DFT results

Q: What does PBEsol ΔSCF on r²SCAN+rVV10 geometries give for a surface Ir atom (bonded to 9 Ir, and to P of the adsorbate; 0.2 Å above the adsorbate-free surface's top heavy atom) beside intact adsorbed PCl3 on bare Ir(111) (coverage 0.98 per nm²) (remark: its lab check passed, but had no case like this; at best metastable, as a reacted form is lower)?
A: The Ir 4f7/2 core-level binding energy relative to E<sub>F</sub> (calibrated against one experimental peak) is 60.80 eV and the Ir 4f7/2 chemical shift referenced to the substrate's own Ir 4f7/2 line is -0.01 eV.